Calculated properties

bare W(110) surface, surface W atom (bonded to H and 10 W; level with the adsorbate-free surface's top heavy atom) beside reacted SiH3(NiPr2) (split into C6H16NSi (on W) and H (on W)), adsorption density 0.88 nm⁻² by r²SCAN on r²SCAN+rVV10 geometries (remark: other products may be lower) → ground-state Bader charge of W 0.12 e, atoms-in-molecules (AIM) charge on W with the core vacancy present and its charge counted -0.46 e